DFT results

tetragonal Li2HfWO6 in P4/m
functional: DFT (r2SCAN)
remark: doubtful
conduction-band effective mass: 0.71 m_0

orthorhombic SiO2 (silicon(IV) oxide) in Cmcm, +0.5% isotropic strain within the (100) plane
functional: DFT (PBEsol)
conduction-band effective mass: 0.62 m_0
measured: SiO2 (amorphous): electron mass = 0.5 m_e (film, tunnelling effective mass, thermally grown thin oxide, Fowler-Nordheim tunnelling)

CsGeCl3 in R3m
functional: DFT-LDA
conduction-band effective mass: 0.09 m_0

Mg2Zn2SeTe3 in Pm
functional: GLLB-SC
conduction-band effective mass: 0.14 m_0

rhombohedral Mg3ZnSi2O8 in R-3m, +0.8% isotropic strain within the (0001) plane
functional: DFT (PBE)
conduction-band effective mass: 0.35 m_0

orthorhombic CaSc2TiO6 in Imm2
functional: DFT (PBE)
remark: doubtful
conduction-band effective mass: 3.79 m_0

cubic Ge3N4 (trigermanium tetranitride) in I-43d, +1.5% isotropic strain within the (111) plane
functional: DFT (PBEsol)
conduction-band effective mass: 0.20 m_0

orthorhombic Y2WO6 (yttrium oxytungstate) in Ccce
functional: DFT (PBEsol)
conduction-band effective mass: 2.20 m_0

AlNbO4 in I-4m2
functional: revTPSS
remark: doubtful
conduction-band effective mass: 0.51 m_0

tetragonal Ba2TiSnO6 in P4/mmm, -1% isotropic strain within the (110) plane
functional: DFT (PBEsol)
conduction-band effective mass: 0.40 m_0

wurtzstannite AZTS
functional: DFT-LDA
conduction-band effective mass: 0.10 m_0

MgSn5O6 in Pm, at 7.5 GPa
functional: TPSS
conduction-band effective mass: 0.51 m_0